Formula	Space group	System	Functional	Remark	Result
wurtzite Al0.67Sc0.33N with B on 8.33% of the cation sites	-	(0001) film at -1% biaxial strain, one quasi-random Al28Sc16B4N48 cell	GGA-PBEsol	the same calculation in r2SCAN+rVV10 missed its lab check	square of the thickness-mode electromechanical coupling factor k$_{t}$ 11.5 %
bare (110) face of NiAl	-	Cl atom (bonded to In, and to Al of the surface; one of 2 alike) of intact adsorbed InCl3, surface coverage 1.08 nm⁻²	r2SCAN+rVV10	-	Cl-In bond distance 2.64 Å; interatomic distance of the Cl-Al bond (adsorbate to substrate) 2.32 Å; vertical position with respect to the top non-H surface atom prior to adsorption 2.5 Å
H adlayer on the Si-terminated Mo$_{3}$Si(110) surface	-	supercell area of 1.35 nm²	r2SCAN+rVV10//rev-vdW-DF2	not checked against measurements; at best metastable in rev-vdW-DF2	average formation energy per adsorbed species at 20.7 per square nanometre, relative to H$_{2}$ in the gas phase -0.16 eV
aqueous [BiF(OH)(H2O)3]⁺	-	distorted square pyramidal, singlet	B3LYP-D4/C-PCM with no outer waters	-	bond length r(O-H) at the H bearing the most positive charge 0.973 Å; zero-point energy 224.0 kJ/mol; CN of Bi 5
clean Ru(0001) surface	-	(ethylcyclopentadienyl)(pyrrolyl)ruthenium adsorbed on a full inhibitor layer of (dimethylamino)trimethylsilane (bound by SiMe3(NMe2) → SiC5H14N* + ½ H2; 1.9 per nm²), surface cell area 1.57 nm²	r2SCAN+rVV10	-	shortest Ru–H distance between the molecule and an inhibitor (Ru in the molecule, H in the inhibitor) 3.02 Å; Δz of the precursor's Ru from the undisturbed layer's top heavy atom, positive above it 1.7 Å; adsorbate net charge from Bader analysis 0.00 e
beta-silicon nitride	-	point defect $\mathrm{In_{Si}}$, 1E20 defects/cm3 of charge -3, In shifted off its lattice site (interstitial-like, adjacent vacancy), phonon scattering by carriers not included	PBEsol (partly with r2SCAN force constants) + T-matrix and Boltzmann transport	the same calculation in r2SCAN missed its lab check on dopants that give free carriers; the defect's scattering is probably a little low; this method makes the pure crystal's conductivity far too high	average phonon-defect relaxation rate 1/τ at 2 THz, force-constant change only 1.3 ns⁻¹; average phonon-defect relaxation rate 1/τ at 3 THz, force-constant change only 16 ns⁻¹; average phonon-defect relaxation rate 1/τ at 4 THz, force-constant change only 34 ns⁻¹; average phonon-defect relaxation rate 1/τ at 6 THz, force-constant change only 160 ns⁻¹; average phonon-defect relaxation rate 1/τ at 8 THz, force-constant change only 220 ns⁻¹; average phonon-defect relaxation rate 1/τ at 12 THz, force-constant change only 210 ns⁻¹
low-density a-InGaZnO$_{4}$ model with ρ = 4.75 g·cm⁻³	-	In atom (bonded to 5 O; 3.92 Å from the defect) at an O vacancy holding one H (charge -1; as H on metal; the missing O was bonded to 1 In, 1 Ga and 1 Zn; nearest metals In at 2.0 Å, Zn at 2.0 Å, Ga at 2.0 Å, Ga at 3.0 Å and Zn at 3.7 Å)	HSE06 on r2SCAN geometries	such values missed their lab check, which had only other elements; a learned potential made the glass; it may ionize in a larger cell; metals trap two of the electrons, and in HSE06 such forms are almost never as stable as charge +1	¹¹⁵In quadrupolar coupling constant C_Q 322 MHz
amorphous SiO2 with 4.1 OH per nm²	-	reaction O-H* + Zr(NMe2)4 → O-Zr(NMe2)3* + HNMe2 (Zr(NMe2)4 = tetrakis(dimethylamido)zirconium) at a full inhibitor layer of acetic acid (bound by AcOH + OH* → C2H3O2* + H2O; 3.4 per nm²), less one molecule per cell,, 1.45 nm² cell, gas at 10 Pa	transition-state theory on rev-vdW-DF2//r2SCAN+rVV10	not checked against measurements; from a constrained structure, not a true saddle; one patch of a glass that a learned potential made; the slab has a lower form; with estimated vibrations	base-10 logarithm of the reverse rate coefficient in s⁻¹ at 250 °C 0.8; log10 of the fraction of impinging molecules that react at 250 °C -2.5
12.5 cat.% Al + 6.25 cat.% Ce co-doped tetragonal Hf$_{0.5}$Zr$_{0.5}$O$_{2}$ (P42/nmc) with compensating O vacancies on 3.12% of O sites	-	fully relaxed Hf$_{13}$Zr$_{13}$Al$_{4}$Ce$_{2}$O$_{62}$ supercell, one special quasi-random structure	LDA	the same calculation in r2SCAN+rVV10 missed its lab check; the tetragonal cell is distorted, and is tetragonal only on average	mean static k value at fixed strain 27.7; lowest eigenvalue of the clamped static dielectric tensor 21.3; median principal value of the static relative permittivity tensor, constant strain 28.6; highest principal static k value at fixed strain 33.3
diamond-cubic germanium	-	point defect $\mathrm{Ag_{Ge}}$, total spin moment of 0 μB in the +1 charge state and 1 μB in the 0 charge state	r²SCAN	the spin is unsure; depends on the cell's size	total mass-weighted distortion ΔQ (+1/0) 1.91 amu^½ Å; peak atomic displacement for the +1/0 charge-state pair 0.07 Å
gas-phase dissociative electron attachment e⁻ + MoOCl(OMe) → MoCl(OMe)⁻ + O	-	-	r2SCAN-D4//ωB97X-D3(BJ)	not checked against measurements	thermochemical threshold E$_{th}$(0 K) 5.42 eV
gas-phase reaction SnMe3F → SnMe2F + Me	-	-	ωB97M-V//PBE0-D3(BJ)	-	bond-breaking enthalpy at 298 K 293.2 kJ/mol; Δ$_{r}$G (298 K, 1 bar) 244 kJ/mol; Δ$_{r}$G (500 K, 1 bar) 210 kJ/mol; Δ$_{r}$G (700 K, 1 bar) 176 kJ/mol
Si$_{0.75}$Ge$_{0.25}$(001)/SiO$_{2}$ interface with Si$_{0.75}$Ge$_{0.25}$ pseudomorphically strained to Si	-	Si dangling bond (backed by two Si and one Ge, a centre of the Pb family) near the interface, 0.9 Å into the Si0.75Ge0.25 from interface 1, total charge 0, reaction: Si• + HF → Si-F + H	LC-ωPBE + transition-state theory with a kT/h prefactor	one path at one site in one model; the released atom ends up bonded, not free; not checked against measurements	log10 of the ZPE-corrected forward rate constant in s⁻¹ at 125 °C -7.1; log10 of the ZPE-corrected forward rate constant in s⁻¹ at 400 °C 1.3
In-substituted AlN in the rocksalt structure (In cation-site fraction 41.7%)	-	fully relaxed Al$_{28}$In$_{20}$N$_{48}$ supercell, one special quasi-random structure	r2SCAN+rVV10	-	mean Bader charge on Al atoms 2.51 e; mean Bader charge on In atoms 1.70 e; mean Bader charge on N atoms -2.17 e
CsCl-type RuSi(110) slab with one Ga-for-Ru substitution 0.2 Å below its Ru/Si-terminated surface	-	-	rev-vdW-DF2	-	Ga z-coordinate relative to the top atoms of the clean slab (positive towards vacuum) 0.48 Å; distance of Ga from the ideal lattice position 0.65 Å; Ga–Ru nearest-neighbour distance 2.65 Å; Ga–Si nearest-neighbour distance 2.72 Å; q$_{Bader}$(Ga) 0.36 e; Δr$_{max}$ (host atoms) 0.35 Å
polar o-phase (Pca21) ZrO$_{2}$ (001) film with 6 layers of metal ions and vacuum on both sides	-	polar axis c, 1×2 cell, with 2 × (OH⁻ added on the positive face and H⁺ added on the negative face), doped with 1 Al for Zr and 1 interstitial H per 53 Å² cell, dopants in the outermost cation layer at the polarization's positive face	r2SCAN+rVV10	not checked against measurements	energy of solution of aluminum from corundum and H$_{2}$O, forming monoclinic ZrO$_{2}$ -0.875 eV per Al
the gas-phase reaction La(tBu)3 → LaH(tBu)2 + Me2C=CH2	-	-	PBE0-D3(BJ)	not checked against measurements	enthalpy of reaction at 298 K 108.5 kJ/mol; ΔS of reaction at T = 298 K and p = 1 bar 190 J/(mol K)
amorphous Cu20Al80	-	melt-quenched	GGA-PBEsol	a learned potential made the glass	D(E$_{F}$) 0.38 states/(eV atom)
amorphous HfO$_{2}$ with 6.7 OH per 100 Å² of surface	-	reaction MeSH → SMe* + H* (by S-H scission; MeSH = methanethiol), 1.19 nm² slab cell, gas phase at 10 Pa	transition-state theory on optB88-vdW//r2SCAN+rVV10	r2SCAN+rVV10 missed its lab check on sticking probabilities; one patch of a glass that a learned potential made; other bonds change too; with estimated vibrations	base-10 logarithm of the unimolecular rate constant from the adsorbed state in s⁻¹ at 250 °C 8.8
bare (100) face of TiN	-	(2,4-dimethylpentadienyl)(ethylcyclopentadienyl)ruthenium adsorbed on a full inhibitor layer of 3-hexyne (bound by hexyne → C6H9* + ½ H2; 2.8 per nm²), less one molecule per cell,, surface cell area 1.78 nm²	optB88-vdW//r2SCAN+rVV10	not checked against measurements; its electronic state is in doubt	adsorption energy for molecular (undissociated) adsorption, negative if favorable -1.18 eV
an O vacancy with added 2 H near the interface of amorphous Al2O3 on bixbyite In2O3(001)	-	5.2 Å into the amorphous Al2O3 from interface 1	r²SCAN	one site in one model; a nearby site is lower; a lower state of another sort isn't counted; a lower structure may be missing; the passivant doesn't stay bonded at the defect; includes a wider rearrangement of the stack; not checked against measurements	ΔE$_{r}$ (exothermic if negative) for passivation with H$_{2}$ molecules as the atom source or sink, at ε$_{F}$ = midgap of In$_{2}$O$_{3}$ (bixbyite) -3.54 eV
perovskite SrTiO$_{3}$ supercell of 8 formula units with 1 Ti replaced by Zn and 1 O removed	-	most favorable arrangement found, P1 symmetry, no external stress	DD-PBE0 on r2SCAN+rVV10 geometries	not checked against measurements; its symmetry isn't settled	calculated band gap 2.96 eV
a-InGaZnO (In:Ga:Zn = 1:3:2)	-	interstitial H (charge 0; as H on metal; nearest metals In at 2.2 Å, Ga at 2.7 Å, Ga at 2.9 Å, Zn at 3.0 Å and Zn at 3.0 Å)	LAK on r2SCAN geometries	not checked against measurements; a learned potential made the glass; this form is never the stable one in HSE06	overall ESR hyperfine broadening from In, Ga and H nuclei (standard deviation σ) 42.2 mT; standard deviation of the full EPR spectrum due to In, Ga and H hyperfine splittings excluding the largest-contributing nucleus 22.2 mT; spin-density participation ratio normalised to a cell of about 170 atoms 0.022
InGaZnO4 (R3m) with Ge on 6.25% of the In sites (7.7×10²⁰ cm⁻³)	-	crystal with Ga and Zn in separate layers, periodic array of neutral dopants, at the undoped r2SCAN lattice, no spin-orbit coupling	TASK on r2SCAN geometries	not checked against measurements	calculated host bandgap before doping 2.672 eV
Si(100) 2×1 with both atoms of every dimer bearing one H	-	etch step (*Si)2(*SiH)SiH + H2O(g) → (*Si)2(*SiH)Si(OH) + H2(g) (H2O replacing H), 1.18 nm² supercell	r2SCAN+rVV10	this method missed its lab check on barriers	activation barrier relative to the adsorbed state 1.61 eV; transition state energy with respect to the separated reactants 1.36 eV; E$_{a}$,rev (from the adsorbed products) 2.01 eV; overall barrier including desorption (largest rise from any state to a later one) 1.61 eV
amorphous In-Ga mixed oxide with a molar In-to-Ga ratio of 1:2	-	In atom (neighbours O at 2.11, 2.17 and 2.23 Å; H at 2.11 Å; nearest metal Ga at 3.19 Å; 2.07 Å from the defect) with the most spin in its sphere at an O vacancy holding one H (charge 0; as H on metal; the missing O was bonded to 1 In and 3 Ga; nearest metals Ga at 2.1 Å, In at 2.1 Å, Ga at 2.3 Å, Ga at 2.4 Å and Ga at 3.3 Å)	r²SCAN	not checked against measurements; a learned potential made the glass; this method's Ga and In couplings were 30 to 70% too small in two measured radicals; the isotropic part lacks core polarization; this form is never the stable one in HSE06	isotropic hyperfine interaction with the indium-115 nucleus 6876 MHz; ¹¹⁵In hyperfine coupling tensor principal component (smallest in magnitude) 6797 MHz; intermediate-magnitude principal value of the ¹¹⁵In hyperfine tensor 6800 MHz; principal ¹¹⁵In hyperfine coupling constant of greatest magnitude 7031 MHz
a-InGaZnO (In:Ga:Zn = 2:1:1)	-	O atom (bonded to 2 In, 1 Ga and 1 Zn; 3.17 Å from the defect) at an O vacancy (charge 0; the missing O was bonded to 3 In and 1 Ga; nearest metals In at 1.5 Å, In at 1.9 Å, Ga at 2.4 Å, In at 2.8 Å and Zn at 3.2 Å)	HSE06 on r2SCAN geometries	such values missed their lab check; a learned potential made the glass; includes a lasting rearrangement of the glass	oxygen-17 quadrupolar coupling C_Q 3.80 MHz
polar o-phase (Pca21) Hf$_{0.5}$Zr$_{0.5}$O$_{2}$ (001) film with 6 layers of metal ions and vacuum on both sides	-	each surface takes up 3 H$_{2}$O per 26 Å² cell, polar direction c, Hf and Zr ordered in alternate layers, face polarities refer to the film as cut	LDA on r2SCAN+rVV10 geometries	the same calculation in r2SCAN+rVV10 missed its lab check; the film left that phase as it relaxed, and what it became depends on the search; rough, as the bare film leaves this phase	average adsorption energy E$_{ads}$ per H$_{2}$O molecule, referenced to the clean slab (negative if favourable) -1.559 eV
gas-phase dissociative ionization e⁻ + MoO(acac)2 → Mo(acac)2 + O⁺ + 2 e⁻	-	acac: acetylacetonato	PBE0-D3(BJ)//ωB97X-D3(BJ)	not checked against measurements	thermochemical threshold E$_{th}$(0 K) 19.53 eV
the reaction CH3C(CH2)OH* → CH3C(CH)OH* + H* on Rh(111)	-	-	rev-vdW-DF2	not checked against measurements	ΔE$_{r}$ (each adsorbed species calculated separately) -0.17 eV
ordered InAs$_{0.25}$P$_{0.75}$	No. 215	point defect $\mathrm{W_{i}}$, alloy with an ordered atomic arrangement	r2SCAN+rVV10 with HSE06 band edges	a lower state may be missing	no-phonon line energy for hole trapping by the defect in charge state +1 0.75 eV; Franck-Condon shift d$_{FC}$ for capture of a hole by a center of charge +1 0.24 eV; mean energy of the phonons coupled to hole capture by a centre of charge +1 25 meV; lower bound to the Huang-Rhys S factor for hole capture at a centre in charge state +1 9.5; classical barrier for nonradiative hole capture in charge state +1 0.27 eV; luminescence band width at room temperature for capture of a hole by the defect with charge +1 0.27 eV
the reaction CCC* → C2* + C* on Si-terminated PtSi(011) (axes b < a < c)	-	-	harmonic transition-state theory on RPBE//rev-vdW-DF2	the barrier may be too low, as DFT didn't follow the whole path	log10 k$_{b}$ (s⁻¹ per site, unit coverages) at 300 °C 4.2